Within r2SCAN, Ca2GdNbO6 [P21, no. 4] is found to have a volume of 13.2 Å³ per atom.